- amorphous InGaZnO4 (cooled at 270 K/ps), Zn atom (bonded to 3 O; to 4 O without the defect; 3.73 Å from the defect) at an O vacancy (charge +2; the missing O was bonded to 1 In, 1 Ga and 1 Zn; nearest metals Zn at 2.1 Å, In at 2.5 Å, Ga at 3.0 Å, Ga at 3.1 Å and Ga at 3.5 Å): HSE06 on r2SCAN geometries (remark: such values missed their lab check; a learned potential made the glass) quadrupole coupling C_Q of ⁶⁷Zn 43.2 MHz